Simulation summary

Calculations on Mg2MnWO6 (space group P21/c) (spins ferromagnetic) with SCAN yield a magnetic moment per atom of 0.50 μB/atom.
Calculations on Pt3Fe8Mn (space group P2/m, No. 10) with HISS (remark: not the ground state; doubtful: the cell isn't fully relaxed) yield a magnetic moment per atom of 2.55 μB/atom.
Calculations on RuFeCa3O8 (space group R3m, No. 160) with GGA-PBEsol yield a magnetic moment per atom of 0.30 μB/atom.
With GGA-PBEsol, we obtain for Al4Fe5Cr (space group P4/mmm, No. 123) (+1.5% uniaxial strain along [001]) (remark: doubtful) a magnetic moment per atom of 0.15 μB/atom.